Simulation summary

Task: estimate the HSE result for the point defect Rh_Hf in hafnium zirconium oxide HfZrO4 (Pc, no. 7) (polar orthorhombic phase, Hf and Zr in alternate (001) planes, charge -2, spin 1/2, about C1 symmetry, nucleus: O with 1 Hf at 2.03 Å and 2 Zr at 2.03 to 2.12 Å, 2.83 Å from the atom with the most spin).
Answer: oxygen-17 hyperfine interaction tensor eigenvalue closest to zero -9.03 MHz, ¹⁷O HFC principal value Aii (second largest in magnitude) -9.08 MHz, ¹⁷O HFC principal value Aii (greatest in magnitude) -13.9 MHz and core-polarization contribution to the ¹⁷O isotropic hyperfine coupling constant 0.86 MHz

Task: estimate the BEEF-vdW on rev-vdW-DF2 geometries result for an ordered monolayer of the thiol C6H5F9S (R-SH → RS* + H*, R = 1H,1H,2H,2H-perfluorohexyl, H* on a surface anion) on (001) face of bare monoclinic HfO2 (1.9 molecules per square nanometre, with 1 in the computational cell) (remark: not checked against measurements; the surface may rebuild to a lower form; includes a rearrangement of the surface).
Answer: per-molecule reaction energy ΔEr (from the uncoated surface and gaseous reactant, ΔEr < 0 favorable) -1.71 eV

Q: What does ωB97M-V/SMD//B3LYP-D4 with 12 explicit outer waters plus a DLPNO-CCSD(T) correction found without them give for the complexation equilibrium [Sn(C3H2O4)(H2O)2](aq) + C3H2O4²⁻(aq) ⇌ [Sn(C3H2O4)2]²⁻(aq) + 2 H2O (ligand, in any protonation state: malonate) (remark: the same calculation in ωB97M-V/SMD missed its lab check; the method's mean absolute error on like measurements is 2.3 log units)?
A: The log stability constant (log₁₀ K) at 25 °C is 4.0.

Q: What does r²SCAN give for vacancy-assisted platinum migration in titanium aluminum nitride Ti2AlN (P63/mmc, no. 194) (on the Al sublattice, in a pair with one Al vacancy) (remark: not checked against measurements)?
A: The vacancy–solute binding energy, positive for attraction is 0.09 eV.

Q: What does optB88-vdW//rev-vdW-DF2 give for the reaction Ni(tmeda)Cl2* + Al* → Ni(tmeda)Cl* + AlCl* on Al-terminated Ni2Al3(10-11) (tmeda: tetramethylethylenediamine) (remark: the same calculation in rev-vdW-DF2 missed its lab check; the barrier may be too low, as DFT didn't follow the whole path)?
A: The barrier height from the separately adsorbed reactants is 0.52 eV.

Q: What does r2SCAN+rVV10 give for a surface N atom (bonded to 2 Si, and to Si of the adsorbate; 0.2 Å below the adsorbate-free surface's top heavy atom; one of 2 alike) beside reacted Si2Cl6 (split into Cl4Si2 (on N and Si) and 2 × Cl (on Si)) on bare β-Si3N4(0001) (coverage 0.67 per nm²) (remark: the surface is metastable, as it has a lower form; other products may be lower)?
A: The interatomic distance between bonded N and Si atoms is 1.76 angstrom and the interatomic distance of the N-Si bond (substrate to adsorbate) is 1.74 angstrom.

Q: What does r²SCAN give for a Zn atom (bonded to 4 O; to 5 O without the defect; 2.21 Å from the defect) at an O vacancy (charge +2; the missing O was bonded to 3 In and 1 Zn; nearest metals In at 2.0 Å, Zn at 2.2 Å, In at 2.4 Å, In at 2.5 Å and In at 3.5 Å) in In-Zn-O in the amorphous phase (In:Zn at. ratio 1:1) (remark: not checked against measurements; a learned potential made the glass; without the cell's charged background, about 0.2 eV higher per unit of positive charge; with the core hole its sign may differ)?
A: The Zn 1s binding energy shift without final-state effects, relative to the Zn average in the defect-free film is 0.22 eV and the initial-state Zn 1s core-level binding energy shift relative to the same atom in the defect-free structure is -0.16 eV.

Q: What does rev-vdW-DF2 give for an ordered monolayer of the amine C18H39N (R-NH2 → RNH2*, R = octadecyl) on clean Cu(110) (3.72 molecules per square nanometre, with 1 in the computational cell) (remark: this kind of calculation missed its lab check; such tilts were far too large)?
A: The cant angle of the chains from the surface normal is 47 degrees.

Task: estimate the TASK result for interstitial O near the interface of HfO2 on Si(001) (0.9 Å into the amorphous HfO2 from interface 2, the lower (001) face of Si against HfO2, bonded to 1 Hf + 1 Si at charge 0, bonded to 1 Hf + 1 Si at charge -2) (remark: one site in one model; shallow levels aren't counted; the defect moves or rebonds away from this site).
Answer: stable defect charge state q from VBM to CBM of Si 0.00 e

Q: What does HISS give for V_As near the interface of coherently strained In0.5Ga0.5P on GaAs(001) (distance from interface 1 into GaAs = 4.9 Å, 4 bonds to Ga) (remark: one site in one model; shallow levels aren't counted; the defect moves or rebonds away from this site)?
A: The most stable defect charge state with the Fermi energy at the valence-band maximum of GaAs is 3 e and the stable charge state for the Fermi level at the GaAs conduction band minimum is -3 e.

Task: estimate the LAK on r2SCAN geometries result for a Zn atom (neighbours O at 1.82, 1.90 and 1.92 Å; nearest metal In at 3.01 Å; 2.4 Å from the defect) at an O vacancy (charge +2; the missing O was bonded to 2 In and 1 Zn; nearest metals In at 2.3 Å, Zn at 2.4 Å, In at 2.6 Å, Zn at 2.9 Å and In at 3.1 Å) in In-Ga-Zn oxide (amorphous, 4:1:1 metal atomic ratio) (remark: such values missed their lab check; a learned potential made the glass).
Answer: ⁶⁷Zn quadrupolar coupling constant C_Q 53.2 MHz and η (EFG) 0.42

Task: estimate the transition-state theory with Eckart tunneling on ωB97M-V//ωB97X-D3(BJ) result for the gas-phase protolysis TaHI4 + H2 → TaH2I3 + HI (remark: this method missed its lab check on rates).
Answer: common logarithm of the limiting high-pressure reaction probability per collision at 100 °C -19.5, common logarithm of the limiting high-pressure reaction probability per collision at 200 °C -15.9, common logarithm of the limiting high-pressure reaction probability per collision at 300 °C -13.6 and common logarithm of the limiting high-pressure reaction probability per collision at 400 °C -12.0